Task: estimate the r²SCAN result for RuCoAl (Cmcm).
Answer: lattice constant a 4.218 Å, lattice constant b 8.695 Å, lattice constant c 4.223 Å, density 8.020 g/cm³, mean distance to the nearest neighbour 2.472 Å and shortest distance from Co to its first shell of neighbours 2.464 Å

Q: What does HSE06 give for tetragonal CuGa$_2$AsS$_2$ (I$\bar{4}$m2)?
A: The lattice constant a is 3.857 Å, the lattice constant c is 16.36 Å, the density is 4.668 g/cm³ and the mean distance to the nearest neighbour is 2.349 Å.